At the SevenNet-0 (machine-learned potential) level, GeTiO<sub>4</sub> in #65 shows an average volume per atom of 10 Å3/atom.
At the r2SCAN level, Ti4PdPt3Sn2Si2 in Cmm2 shows an average volume per atom of 18 Å3/atom.
At the PBE+D3(BJ) level, CuNi<sub>2</sub>I<sub>6</sub> in #12 (remark: not the ground state) shows an average volume per atom of 28 Å3/atom.
At the GFN1-xTB (tight binding) level, In<sub>2</sub>Ga<sub>3</sub>AlP<sub>6</sub> in #5 shows an average volume per atom of 23 Å3/atom.